We ran DFT (PBEsol) on indium bismuth telluride (InBiTe₂) in C2/m and found that its mass per unit volume is 6.509 g/cc, its mean NN distance is 2.957 angstrom, its unit cell dimension a is 18.63 angstrom, its cell length b is 4.328 angstrom, its c is 7.342 angstrom and its cell angle beta (conventional cell) is 93.66 degrees.

When Cu2AuZn3 in P4/mmm is calculated with DFT (PBEsol), the mass per unit volume is 10.80 g/cc, the mean NN distance is 2.557 angstrom, the unit cell dimension a is 2.937 angstrom, the c is 9.275 angstrom and the average of the 12 shortest interatomic distances from the Cu site is 2.655 angstrom.

When intermetallic Nb₂RuAl₃ in R3̄m is calculated with r2SCAN meta-GGA, the mass per unit volume is 6.567 g/cc, the mean NN distance is 2.620 angstrom, the unit cell dimension a is 5.173 angstrom, the c is 12.04 angstrom and the average of the 16 shortest interatomic distances from the Nb site is 3.017 angstrom.

When BBe₂F₂O₃Rb in R32 is calculated with r2SCAN meta-GGA, the mass per unit volume is 2.958 g/cc, the mean NN distance is 1.602 angstrom, the unit cell dimension a is 4.442 angstrom, the c is 19.74 angstrom and the average of the 6 shortest interatomic distances from the Rb site is 2.832 angstrom. Experiment gives it a = 4.434, c = 19.758 Å (R32, single crystal, X-ray diffraction).

When Cl₆PtSe₂ in P1̄ is calculated with rVV10, the mass per unit volume is 3.915 g/cc, the mean NN distance is 2.263 angstrom, the unit cell dimension a is 4.959 angstrom, the cell length b is 6.135 angstrom, the c is 8.275 angstrom and the avg. 1NN shell distance (Cl site) is 2.268 angstrom.

We ran r2SCAN meta-GGA on Mo2CSi in Imm2 and found that its mass per unit volume is 8.051 g/cc, its mean NN distance is 2.157 angstrom, its unit cell dimension a is 2.983 angstrom, its cell length b is 7.028 angstrom, its c is 4.564 angstrom and its average of the 2 shortest interatomic distances from the Mo site is 2.310 angstrom.

We ran HSE06 hybrid DFT on MgZn4STe4 in I-4 and found that its mass per unit volume is 4.952 g/cc, its mean NN distance is 2.536 angstrom, its unit cell dimension a is 9.573 angstrom, its c is 6.062 angstrom and its average of the 4 shortest interatomic distances from the Mg site is 2.761 angstrom.

When WGe2 in I4/mmm is calculated with r2SCAN meta-GGA, the mass per unit volume is 12.10 g/cc, the mean NN distance is 2.670 angstrom, the unit cell dimension a is 3.323 angstrom, the c is 8.181 angstrom and the average of the 10 shortest interatomic distances from the W site is 2.712 angstrom. Measurements on it find a density of 12.1 g/cm³ (MoSi2 type, X-ray density, Ge-rich limit of homogeneity range, X-ray powder diffraction) and a = 3.337, c = 8.276 Å (MoSi2 type, W-rich limit of homogeneity range, quenched from 77 kbar synthesis, X-ray powder diffraction).

We ran r2SCAN meta-GGA on CdO in Fm-3m (-0.8% uniaxial strain along [001]) and found that its mass per unit volume is 8.204 g/cc, its mean NN distance is 2.334 angstrom, its smallest first-neighbour distance of cadmium is 2.334 angstrom, its largest Cd–ligand distance in the first coordination shell is 2.360 angstrom and its average transverse strain is 0.278 %. Measurements on unstrained CdO (Fm-3m) find a density of 8.15 g/cm³ (293 K, crystalline).

We ran r2SCAN meta-GGA on B6SbP5 in P31m and found that its mass per unit volume is 3.757 g/cc, its mean NN distance is 1.986 angstrom, its unit cell dimension a is 5.667 angstrom, its c is 5.427 angstrom, its mean nearest-neighbour (NN) distance of phosphorus for a coordination number of 4 is 1.979 angstrom and its mean nearest-neighbour (NN) distance of antimony for a coordination number of 4 is 2.216 angstrom.

We ran r2SCAN meta-GGA on Ru4GeSi in P4/mmm and found that its mass per unit volume is 9.284 g/cc, its mean NN distance is 2.427 angstrom, its unit cell dimension a is 3.984 angstrom, its c is 5.691 angstrom and its average of the 9 shortest interatomic distances from the Ru site is 2.644 angstrom.

When RbCdCl3 in P63/mmc is calculated with r2SCAN meta-GGA, the mass per unit volume is 3.465 g/cc, the mean NN distance is 2.828 angstrom, the unit cell dimension a is 7.215 angstrom, the c is 6.467 angstrom and the average of the 12 shortest interatomic distances from the Rb site is 3.728 angstrom.

We ran r2SCAN meta-GGA on Cd2GaAl2 in P2/m and found that its mass per unit volume is 5.887 g/cc, its mean NN distance is 2.796 angstrom, its unit cell dimension a is 4.837 angstrom, its cell length b is 2.959 angstrom, its c is 7.272 angstrom and its cell angle beta (conventional cell) is 109.2 degrees.

When C₂CaN₄Zn in R3̄m (m/n superlattice, m = 1, n = 1) is calculated with r2SCAN meta-GGA, the mass per unit volume is 3.084 g/cc, the mean NN distance is 1.502 angstrom, the unit cell dimension a is 3.453 angstrom, the c is 29.03 angstrom, the mean nearest-neighbour (NN) distance of calcium for a coordination number of 6 is 2.394 angstrom and the mean nearest-neighbour (NN) distance of zinc for a coordination number of 6 is 2.254 angstrom.

When ZrWSi in P-62m is calculated with r2SCAN meta-GGA, the mass per unit volume is 10.02 g/cc, the mean NN distance is 2.634 angstrom, the unit cell dimension a is 7.045 angstrom, the c is 3.507 angstrom and the average of the 4 shortest interatomic distances from the W site is 2.589 angstrom.

When Mg2Lu2Zr in I4/mmm is calculated with r2SCAN meta-GGA, the mass per unit volume is 6.449 g/cc, the mean NN distance is 3.192 angstrom, the unit cell dimension a is 3.361 angstrom, the c is 22.33 angstrom and the average of the 12 shortest interatomic distances from the Lu site is 3.327 angstrom.